Formula & System & Functional & Result \\
\hline
gaseous W(NtBu)2(NMe2)⁺ & singlet, cation of: bis(tert-butylimido)(dimethylamido)tungsten & ωB97X-D3(BJ) & shortest center-to-ligand W-N distance 1.731 Å; largest W–N separation between centre and ligand 1.911 Å; θ_min(N–W–N) 105 °; max. bond angle N-W-N 111 ° \\
gaseous W(NEtMe)5 & - & PBE0-D3(BJ) & shortest W-N bond length (center to ligand) 1.948 Å; largest W-N separation between central W and a ligand N 2.115 Å; IAO atomic charge at the W centre 1.47 e; QTAIM atomic charge q(W) at the central atom 2.44 e \\
gaseous W(NtBu)2(NMe2)⁻ & singlet, anion of: bis(tert-butylimido)(dimethylamido)tungsten & ωB97X-D3(BJ) & shortest center-to-ligand W-N distance 1.779 Å; largest W–N separation between centre and ligand 1.990 Å; θ_min(N–W–N) 119 °; max. bond angle N-W-N 121 ° \\